First-principles data

thiophene adsorbed on TiN(111), with a full layer of O in the places of the next N, coverage 1.08 per nm², intact | r2SCAN+rVV10 (remark: an idealized termination) | adsorbate net charge from Bader analysis 0.06 e | work function change upon adsorption -0.15 eV
atomic N adsorbed on fluorinated rutile SnO2(110), with 4.7 terminal F and 4.7 bridging F per nm², surface concentration 0.78E14 cm-2 | HSE06-D3//r2SCAN+rVV10 (remark: not checked against measurements; depends on the slab's thickness; at best metastable, as a reacted form is lower in r2SCAN+rVV10) | E_ads (negative for stable adsorption) -0.08 eV | energy of adsorption from half an isolated N2 molecule 4.82 eV
bare Cu(111), bis(ethylcyclopentadienyl)ruthenium adsorbed on a full inhibitor layer of butylamine (bound by BuNH2 → C4H10N* + ½ H2; 6.1 per nm²), 1.48 nm² cell | r2SCAN+rVV10 (remark: not checked against measurements) | ΔE_ads for the molecularly adsorbed state (negative = stable) -0.41 eV
gas-phase reaction SeH(OMe) → SeH + OMe | ωB97M-V//PBE0-D3(BJ) (remark: not checked against measurements) | DH_298 (bond dissociation enthalpy) 204.8 kJ/mol | ΔG (298 K, 1 bar) 163 kJ/mol | ΔG (500 K, 1 bar) 135 kJ/mol | ΔG (700 K, 1 bar) 107 kJ/mol